Calculated properties

transition-state theory on ωB97M-V//r2SCAN+rVV10 run on OH-terminated amorphous SiO2 (4.1 OH nm⁻²), reaction O-H* + MoO2Cl2 → O-MoO2Cl* + HCl at a full inhibitor layer of phenylphosphonic acid (bound by PhPO3H2 + OH* → PC6H6O3* + H2O; 3.4 per nm²), less one molecule per cell,, 1.45 nm² cell, gas at 10 Pa (remark: not checked against measurements; one patch of a glass that a learned potential made; the slab has a lower form; with estimated vibrations) finished: log10 of the net turnover frequency in s⁻¹ at 250 °C, neglecting competing reactions = -0.8, log10 of the net turnover frequency in s⁻¹ at 400 °C, neglecting competing reactions = -0.5, log10 of the net turnover frequency in s⁻¹ at 550 °C, neglecting competing reactions = -0.6